First-principles data

Formula; System; Functional; Remark; Adsorbate-induced vacuum level shift relative to the adsorbate-free surface [eV]
a-SiO2 (4.1 Si-CH3/nm²); intact adsorbed MeSO3H, coverage = 0.69/nm2; r2SCAN on r2SCAN+rVV10 geometries; one small patch, and a learned potential made the glass; 0.47